The neutral point defect P_Sb in In₄P₃Sb [Amm2] (vs. pure elements, 32 atoms/cell) was studied in DFT-PBEsol, where its defect formation energy equals -0.59 eV.
The neutral point defect Zn_Fe (4-fold site) in ZnFe₅O₈ [F4̄3m] (vs. pure elements, 28 atoms/cell) was studied in DFT-PBEsol (remark: doubtful), where its defect formation energy equals 0.82 eV.
A neutral S vacancy (next to 3 Nb) in NbWS4 [P-6m2] (24-atom cell, from the pure elements) was studied in PET-OMAD-S (machine-learned potential) (remark: doubtful: it includes the strain energy of another functional's geometry), where its defect formation energy equals 2.68 eV.
Within PBE+D3, the neutral point defect V_Si (site 7 of 7) in SnSi₇C₈ [Pm] (vs. pure elements, 32 atoms/cell) (remark: doubtful: it includes the strain energy of another functional's geometry) is found to have a defect formation energy of 7.05 eV.
The neutral point defect V_Ge (site 9 of 15) in SiGe₁₅ [P3m1] (48-atom supercell, Ge-rich conditions) was studied in DFT-PBEsol (remark: doubtful), where its defect formation energy equals 2.13 eV.
The neutral point defect Si_Ge (site 7 of 9) in Ge₉Si₅ [Cm] (42-atom supercell, Ge-rich conditions) was studied in DFT-r2SCAN (remark: doubtful: it includes the strain energy of another functional's geometry), where its defect formation energy equals -0.08 eV.
Within PET-OMat-S+D3(BJ) (machine-learned potential), the neutral point defect V_B (site 2 of 2) in Al₃GaB₂N₆ [Cm] (vs. pure elements, 36 atoms/cell) is found to have a defect formation energy of 7.14 eV.
The neutral point defect V_Ga (next to 4 P) in Ga₂PAs [R3m] (vs. pure elements, 32 atoms/cell) was studied in DFT (LDA) (remark: doubtful: it includes the strain energy of another functional's geometry), where its defect formation energy equals 3.99 eV.
Within DFT-PBEsol, the neutral point defect Y_Sc (site 1 of 2) in InSc₂YN₄ [I4̄m2] (vs. pure elements, 32 atoms/cell) is found to have a defect formation energy of 0.45 eV.
The neutral point defect Sᵢ in 1T-TiS₂ (in-plane strain: +1% biaxial, plane: (0001), cell size: 27 atoms, μ_Ti at the Ti-rich limit) was studied in DFT (LDA), where its defect formation energy equals 3.79 eV.
The neutral point defect Pb_Te (site 1 of 2) in Cd₂Pb₃S₃Te₂ [Cm] (vs. pure elements, 30 atoms/cell) was studied in DFT-PBEsol (remark: doubtful), where its defect formation energy equals 1.95 eV.
The neutral point defect V_O (4-fold site) in M'-TaYO₄ [P2/c] (vs. pure elements, 24 atoms/cell) was studied in SevenNet-0 (machine-learned potential), where its defect formation energy equals 6.76 eV.
Within SevenNet-0 (machine-learned potential), the neutral point defect V_Y (site 3 of 3) in GaSc₂Y₃N₆ [P3m1] (vs. pure elements, 36 atoms/cell) is found to have a defect formation energy of 6.48 eV.
The neutral point defect V_Al (site 1 of 2) in Al₂GaN₃ [R3] (vs. pure elements, 48 atoms/cell) was studied in DFT-PBE, where its defect formation energy equals 9.02 eV.
The neutral point defect V_La in Ga₆PdLa [P4/mmm] (vs. pure elements, 32 atoms/cell) was studied in DFT-PBE, where its defect formation energy equals 3.37 eV.
Within PET-OMat-S+D3(BJ) (machine-learned potential), the neutral point defect V_N (next to 3 Ge) in Ge₅SiN₈ [I4̄] (vs. pure elements, 28 atoms/cell) is found to have a defect formation energy of 2.39 eV.